DFT results

| Formula | Case | Method | Remark | Result |
|---|---|---|---|---|
| Si vacancy near the interface of SiO2 on Si(001) under 1.5% biaxial compression | Δz = 7.7 Å into Si from interface 1, site with coordination 4 (all Si) | hybrid DFT (HSE06) | one site in one model; this method missed its lab check; includes rebonding | unrelaxed charge transition level (0 → -1, initial-state geometry) with respect to the valence band top of Si 0.88 eV; relaxation energy after the vertical transition from charge 0 to -1 0.30 eV; unrelaxed charge transition level (-1 → 0, initial-state geometry) with respect to the valence band top of Si 0.32 eV; relaxation energy after the vertical transition from charge -1 to 0 0.26 eV; mass-weighted displacement ΔQ between charge states 0 and -1 7.4 amu^½ Å |
| nitrogen vacancy near the interface of silicon (001) with Si3N4 | a-Si3N4 side, 3.7 Å from interface 1, site with 3 Si nearest neighbors | hybrid DFT (HSE06) | one site in one model; this method missed its lab check | unrelaxed charge transition level (0 → -1, initial-state geometry) with respect to the valence band top of Si 1.56 eV; relaxation energy after the vertical transition from charge 0 to -1 0.81 eV; unrelaxed charge transition level (-1 → 0, initial-state geometry) with respect to the valence band top of Si -0.09 eV; relaxation energy after the vertical transition from charge -1 to 0 0.84 eV; mass-weighted displacement ΔQ between charge states 0 and -1 1.9 amu^½ Å |
| Si dangling bond back-bonded to three Si atoms near the interface of a Si(001)/SiO2/HfO2 stack | 0.6 Å below the upper SiO2/Si(001) interface (interface 1), in the Si | hybrid DFT (HSE06) | one site in one model; this method failed its lab check | unrelaxed charge transition level (0 → -1, initial-state geometry) with respect to the valence band top of Si 1.11 eV; relaxation energy after the vertical transition from charge 0 to -1 0.29 eV; unrelaxed charge transition level (-1 → 0, initial-state geometry) with respect to the valence band top of Si 0.40 eV; relaxation energy after the vertical transition from charge -1 to 0 0.41 eV; mass-weighted displacement ΔQ between charge states 0 and -1 2.9 amu^½ Å |
| interstitial H near the interface of Al2O3 on Si(001) | 7.9 Å into the Si from interface 2, the lower (001) face of Si against Al2O3, bonded to 2 Si at charge +1, bonded to 1 Si at charge -1 | hybrid DFT (HSE06) | one site in one model; a metastable level; this method missed its lab check; includes rebonding | unrelaxed charge transition level (-1 → 0, initial-state geometry) with respect to the valence band top of Si 0.33 eV; relaxation energy after the vertical transition from charge -1 to 0 0.39 eV; mass-weighted displacement ΔQ between charge states 0 and -1 7.3 amu^½ Å |
| Si dangling bond with three Si back-bonds in the near-interface region of Si(001) covered by HfO2 | 0.7 Å deep in Si, interface 2, bottom Si(001)/HfO2 interface | hybrid DFT (HSE06) | one site in one model; one charge is only metastable; this method failed its lab check; includes rebonding | unrelaxed charge transition level (+1 → 0, initial-state geometry) with respect to the valence band top of Si 0.43 eV; relaxation energy after the vertical transition from charge +1 to 0 0.54 eV; mass-weighted displacement ΔQ between charge states +1 and 0 9.7 amu^½ Å |
| Si vacancy near the Si4O5N2/Si(001) interface | Δz = 1.8 Å into Si from interface 2, site with coordination 4 (all Si) | hybrid DFT (HSE06) | one site in one model; one charge is only metastable; includes a wider rearrangement of the stack; not converged with the cell's size; this method missed its lab check | unrelaxed charge transition level (-1 → -2, initial-state geometry) with respect to the valence band top of Si 1.37 eV; relaxation energy after the vertical transition from charge -1 to -2 0.12 eV; unrelaxed charge transition level (-2 → -1, initial-state geometry) with respect to the valence band top of Si 1.05 eV; relaxation energy after the vertical transition from charge -2 to -1 0.20 eV; mass-weighted displacement ΔQ between charge states -1 and -2 2.0 amu^½ Å |